First-principles data

When a periodically ordered alloy containing 1 Zr_W per 16 W lattice sites in wolfram [Im-3m] (neutral W15Zr supercell, space group Pm-3m, uniaxial tension along [100], transverse stresses relaxed) is calculated with r²SCAN, the spacing of the W-W neighbours stretched most by the load at 0% strain in tension is 3.218 Å, the spacing of the W-W neighbours stretched most by the load at 1% strain in tension is 3.253 Å, the spacing of the W-W neighbours stretched most by the load at 2.5% strain in tension is 3.305 Å, the spacing of the W-W neighbours stretched most by the load at 5% strain in tension is 3.394 Å, the spacing of the W-W neighbours stretched most by the load at 7.5% strain in tension is 3.484 Å and the spacing of the W-W neighbours stretched most by the load at 10% strain in tension is 3.579 Å.